formula	case	method	remark	result
In-Ga-Zn oxide (amorphous, 1:1:4 metal atomic ratio)	O atom (neighbours Ga at 1.87 Å (which has 4 O), Ga at 1.91 Å (5 O), Zn at 2.02 Å (4 O)), melt-quench model no. 6, without defects	r²SCAN	not checked against measurements; a learned potential made the glass	initial-state ΔBE(O 1s) vs. the O mean in the defect-free film 0.38 eV
In-Ga-Zn oxide (amorphous, 1:4:1 metal atomic ratio)	O atom (neighbours Ga at 1.86 Å (which has 4 O), Ga at 1.94 Å (4 O), Zn at 2.07 Å (5 O), In at 2.35 Å (6 O); 3.4 Å from the defect) at an O vacancy holding one H (charge -1; as H on metal; the missing O was bonded to 1 In and 2 Ga; nearest metals In at 1.8 Å, Ga at 1.8 Å, Ga at 2.4 Å, Ga at 3.2 Å and Ga at 3.3 Å)	r²SCAN	not checked against measurements; a learned potential made the glass; metals trap two of the electrons, and in HSE06 such forms are almost never as stable as charge +1; without the cell's charged background, about 0.2 eV higher per unit of positive charge; with the core hole its sign may differ	initial-state ΔBE(O 1s) vs. the O mean in the defect-free film -0.01 eV; O 1s binding energy shift without final-state effects, relative to the same atom in the absence of the defect 0.42 eV
In-Ga-Zn oxide (amorphous, 2:1:3 metal atomic ratio)	O atom (neighbours Ga at 1.85 Å (which has 3 O), Zn at 2.01 Å (4 O), In at 2.33 Å (5 O), In at 2.46 Å (6 O); 2.61 Å from the defect) at an O vacancy holding one H (charge -1; as H on metal; the missing O was bonded to 1 Ga and 3 Zn; nearest metals Ga at 1.8 Å, Zn at 1.9 Å, Zn at 2.5 Å, Zn at 2.9 Å and Zn at 3.3 Å)	r²SCAN	not checked against measurements; a learned potential made the glass; it may ionize in a larger cell; metals trap two of the electrons, and in HSE06 such forms are almost never as stable as charge +1; without the cell's charged background, about 0.2 eV higher per unit of positive charge; with the core hole its sign may differ	initial-state ΔBE(O 1s) vs. the O mean in the defect-free film 0.28 eV; O 1s binding energy shift without final-state effects, relative to the same atom in the absence of the defect 0.32 eV
amorphous Ga2O3	O atom (neighbours Ga at 1.88 Å (which has 4 O), Ga at 1.91 Å (4 O), Ga at 2.20 Å (5 O), Ga at 2.20 Å (6 O); 3.96 Å from the defect) at an O vacancy holding one H (charge +1; as H on metal; the missing O was bonded to 3 Ga; nearest metals Ga at 1.8 Å, Ga at 2.1 Å, Ga at 2.4 Å, Ga at 3.2 Å and Ga at 3.5 Å)	r²SCAN	not checked against measurements; a learned potential made the glass; without the cell's charged background, about 0.2 eV higher per unit of positive charge; with the core hole its sign may differ	initial-state ΔBE(O 1s) vs. the O mean in the defect-free film 0.60 eV; O 1s binding energy shift without final-state effects, relative to the same atom in the absence of the defect 0.90 eV